When AlIn<sub>4</sub>Zn<sub>3</sub>Ba<sub>2</sub> [No. 115] is calculated with r2SCAN, the average Bader volume of Ba is 27.9 Å3, the average Bader volume of Zn is 21.7 Å3, the average Bader volume of In is 29.0 Å3 and the average Bader volume of Al is 19.7 Å3.
We ran r²SCAN+rVV10 on UTl<sub>2</sub>S<sub>2</sub>Br<sub>4</sub> [No. 12] and found that its splitting of the top two valence bands is 0.02 eV.
We ran r²SCAN shifted to the HSE06 gap on H8 K1 Mg2 Rb3 [P-3m1, #164] and found that its optical absorption edge at 1 μm⁻¹ (direct transitions only) is 5.18 eV, its calculated offset of the absorption onset above the band gap is 0.24 eV, its optical absorption edge at 10 μm⁻¹ (direct transitions only) is 5.44 eV, its direct optical absorption coefficient α at λ = 589 nm is 0.00 per μm and its ideal solar cell efficiency for a 0.5 μm thick absorber with direct absorption only is 0.0 %.
We ran r²SCAN+rVV10 on Fr2NaGdBr6 [Fm-3m] and found that its convex hull distance ΔE<sub>hull</sub> is 0.0 meV atom⁻¹, its volumetric mass density is 5.08 g/cc and its formation enthalpy with spin-orbit coupling is -2.070 eV/atom.
We ran r2SCAN on AlPd<sub>2</sub>Zr<sub>3</sub> [No. 123] and found that its imaginary dielectric function ε<sub>2</sub> (interband only) at 3 eV is 11 and its imaginary dielectric function ε<sub>2</sub> (interband only) at 5 eV is 10.
We ran r2SCAN on PtRhRu<sub>2</sub>La<sub>6</sub> [No. 146] and found that its C<sub>11</sub> is 70.0 GPa, its C<sub>12</sub> is 42.3 GPa, its C<sub>13</sub> is 41.2 GPa, its C<sub>33</sub> is 73.3 GPa, its C<sub>44</sub> is 19.9 GPa and its C<sub>14</sub> is -0.5 GPa.
We ran r2SCAN on GaRhSc [No. 62] and found that its imaginary dielectric function ε<sub>2</sub> (interband only) at 3 eV is 15 and its imaginary dielectric function ε<sub>2</sub> (interband only) at 5 eV is 8.7.
We ran r²SCAN+U on WVO<sub>4</sub> [No. 2] and found that its highest spin moment in any atom-centred sphere is 1.53 Bohr magnetons.
When Er11In6Ge4 [I4/mmm] is calculated with r2SCAN, the DOS at E<sub>F</sub> is 0.38 per eV per atom.
We ran r²SCAN shifted to the HSE06 gap + spin-orbit coupling on AuSr<sub>2</sub>P [No. 225] and found that its static refractive index n(0) is 4.27, its electronic dielectric constant is 18.2, its real part of the complex refractive index at 589 nm is 3.20, its optical absorption edge at 1 μm⁻¹ (direct transitions only) is 0.92 eV, its calculated offset of the absorption onset above the band gap is 0.08 eV and its optical absorption edge at 10 μm⁻¹ (direct transitions only) is 1.21 eV.
We ran r2SCAN on AuAsO<sub>4</sub> [No. 82] and found that its splitting of the top two valence bands is 0.08 eV.
We ran r2SCAN on PdCaBa<sub>3</sub>O<sub>6</sub> [No. 167] and found that its bulk elastic modulus is 102 GPa.
We ran r2SCAN on Pa<sub>4</sub>CdO<sub>10</sub> [No. 87] and found that its saturation magnetization is 0.12 T and its spin polarization ratio at the Fermi level is 99 %.
When C<sub>14</sub>H<sub>12</sub>O<sub>6</sub>S<sub>3</sub> [No. 15] is calculated with r²SCAN+rVV10 shifted to the HSE06 gap, the refractive index n at 37° from [100] (λ = 589 nm) is 1.60, the refractive index n along [010] at λ = 589 nm is 1.99 and the refractive index (589 nm, 51° from c) is 2.56.
When Zn<sub>8</sub>VHf<sub>3</sub> [No. 160] is calculated with r2SCAN, the DOS(E<sub>F</sub>) (with SOC) is 0.33 per eV per atom and the spin-orbit-corrected cohesive energy E<sub>coh</sub> is 3.13 eV/atom.
When Ga2GeO4F2 [Pnma] is calculated with HSE06, the calculated smallest direct gap is 5.08 eV and the calculated E<sub>g</sub>^SOC is 5.08 eV.
We ran r2SCAN on SrBa<sub>3</sub>Ge<sub>2</sub>O<sub>8</sub> [No. 164] and found that its C<sub>11</sub> is 113 GPa, its C<sub>12</sub> is 52.8 GPa, its C<sub>13</sub> is 48.6 GPa, its C<sub>33</sub> is 146 GPa, its C<sub>44</sub> is 34.1 GPa and its C<sub>14</sub> is -20.2 GPa.
When BiHgAs [No. 63] is calculated with r²SCAN+rVV10, the first-neighbor distance r(Bi–As) is 2.87 angstrom and the first-neighbor distance r(Hg–As) is 2.90 angstrom.
We ran r²SCAN+rVV10 on TcCs<sub>2</sub>OBr<sub>5</sub> [No. 107] and found that its splitting of the top two valence bands is 0.50 eV.
When Ir<sub>4</sub>Mg<sub>7</sub>Y<sub>3</sub> [No. 12] is calculated with r2SCAN, the bare conduction-electron plasma energy E<sub>p</sub> is 3.28 eV, the minimum unscreened ħω_p over polarizations is 2.80 eV, the ħω of the lowest plasmon is 13.66 eV, the plasmonic quality factor −ε<sub>1</sub>/ε<sub>2</sub> at 633 nm is 0.22, the opaque-surface solar absorptance α<sub>sol</sub> is 38 % and the visible light transmission (VLT) through a 10 nm film is 23 %.
We ran r²SCAN+U+rVV10 on K2CoBr2Cl4 [C2/m] and found that its saturation magnetization is 0.052 T and its spin polarization ratio at the Fermi level is 63 %.
When Sr<sub>4</sub>OCl<sub>6</sub> [No. 186] is calculated with r²SCAN+rVV10, the valence-band hole effective mass within the ab plane is 11 m0 and the hole effective mass along c is 6.1 m0.
We ran r²SCAN+rVV10 on CrPSe<sub>3</sub> [No. 62] and found that its effective valence band density of states (300 K) is 2.1e+19 cm⁻³, its energy separation to the next valence band of the same spin is 0.00 eV and its energy offset to the valence-band maximum of the other spin channel is 0.21 eV.
When TcY<sub>6</sub>O<sub>12</sub> [No. 148] is calculated with r2SCAN, the onset of opposite-spin states below the top of the valence band is 1.11 eV and the opposite-spin CBM relative to the overall CBM is 0.41 eV.
We ran r2SCAN on Al<sub>9</sub>Mn<sub>2</sub> [No. 14] and found that its C<sub>11</sub> is 147 GPa, its C<sub>12</sub> is 33.7 GPa, its C<sub>13</sub> is 38.8 GPa, its C<sub>22</sub> is 163 GPa, its C<sub>23</sub> is 59.7 GPa and its C<sub>33</sub> is 110 GPa.
When InPtPd [No. 11] is calculated with r2SCAN, the unsigned quadrupole coupling constant (QCC) of In is 76.0 MHz and the frequency of the uppermost In NQR line is 12.5 MHz.
We ran r2SCAN on Zr4Co7Ge6 [Im-3m] and found that its imaginary dielectric function ε<sub>2</sub> (interband only) at 3 eV is 17 and its imaginary dielectric function ε<sub>2</sub> (interband only) at 5 eV is 12.
When Cu4InGa [F-43m] is calculated with r2SCAN, the enthalpy of formation is 0.00 eV/atom.
When Ni5Pt7 [C2] is calculated with r2SCAN, the net magnetization is 0.59 μB per atom.
When GaCuYCa [No. 216] is calculated with r2SCAN, the σ<sub>abs</sub>/V for a small spherical nanoparticle in water at λ = 400–700 nm is 16 μm²/μm³ and the σ<sub>abs</sub>/V for a small spherical nanoparticle in water at λ = 700–1350 nm is 10 μm²/μm³.
When LaKP<sub>2</sub>Se<sub>6</sub> [No. 14] is calculated with HSE06, the calculated VBM–CBM gap is 2.99 eV.
When Rh<sub>3</sub>Er<sub>2</sub>Ge [No. 166] is calculated with r2SCAN, the imaginary dielectric function ε<sub>2</sub> (interband only) at 3 eV is 13 and the imaginary dielectric function ε<sub>2</sub> (interband only) at 5 eV is 8.8.